Calculated properties

Q: What does r2SCAN give for substitutional N on the Si site with added H near the Si3N4/Si(001) interface (depth in Si = 4.3 Å, relative to interface 1) (remark: one site in one model; the passivant doesn't stay bonded at the defect; not checked against measurements)?
A: The binding energy E_b (> 0 if bound) with respect to the H interstitial 8.5 Å deep in Si, for E_F at the Si VBM is 0.85 eV, the H binding energy referenced to an interstitial site 8.5 Å inside the Si (Fermi level at the center of the Si bandgap, positive if favorable) is 1.60 eV and the binding energy with respect to the hydrogen interstitial 8.5 Å deep in the silicon (positive when bound) for a Fermi level at the silicon conduction band edge is 1.99 eV.